First-principles data

r²SCAN predicts that monoclinic MoY2O6 (110) (outermost layer a half layer of O, subsurface O, O, Mo, 2 O, Y, a half layer of O and Y) has a surface energy of 0.90 J/m².

r²SCAN gives MnMg2SrN4 (010) (space group Pmn21, no. 31) (outermost layer Mg2N2, subsurface N) a surface energy of 0.95 J/m².

r²SCAN gives Ni2Y3La2 (20-1) (space group C2/m, no. 12) (outermost layer La, subsurface Y) a surface energy of 0.85 J/m².

r2SCAN+rVV10 predicts that AlK3Cs6Sb4 (10-12) (space group P63/mmc, no. 194) (outermost layer a half layer of Cs, subsurface Sb, 2 K, Cs, 2 Cs, K, Al, 2 Cs, 2 Sb and 2 Sb) has a surface energy of 0.29 J/m².

r²SCAN gives Ga3NbZr4 (100) (space group I4/mcm, no. 140) (outermost layer Zr, subsurface Ga) a surface energy of 1.94 J/m².

r2SCAN+rVV10 predicts that HgRbSbSe3 (001) (space group P21/c, no. 14) (outermost layer Sb, subsurface Se) has a surface energy of 0.38 J/m².

r²SCAN gives CsCl-type RuZr (110) (outermost layer RuZr, subsurface RuZr) a surface energy of 2.27 J/m².

r2SCAN+rVV10 predicts that zirconium tritelluride (101) (space group P21/m, no. 11) (outermost layer Te, subsurface Te and Te) has a surface energy of 0.33 J/m².